rhombohedral LuAu₃Al₇ [R3̄c] (-0.5% uniaxial strain along [11-20]) was studied in DFT (r2SCAN), where its mean density of states in a window of roughly ±0.4 eV centred on EF equals 0.177 states/eV per atom, its strain-induced change in total energy equals 0.183 meV atom⁻¹ and its tension-positive uniaxial stress equals -0.712 GPa.
Within DFT (r2SCAN), monoclinic Ir₂Ni₆GeSi₇ [Pm] (+1% biaxial strain in the (001) plane) is found to have a mean density of states in a window of roughly ±0.4 eV centred on EF of 0.254 states/eV per atom, a strain-induced change in total energy of 2.386 meV atom⁻¹ and a mean in-plane stress (negative in compression) of 2.971 GPa.
monoclinic Nb₂TiVO₈ [C2/m] was studied in DFT (PBE), where its mean density of states in a window of roughly ±0.4 eV centred on EF equals 0.479 states/eV per atom, its spin polarization near EF equals 56.79 % and its maximum local spin moment equals 1.793 μB.
Within DFT (PBEsol), CuGe2N3 [Cmc21] (-2.4% biaxial strain in the (001) plane, other dimensions held) is found to have a mean density of states in a window of roughly ±0.4 eV centred on EF of 0.029 states/eV per atom.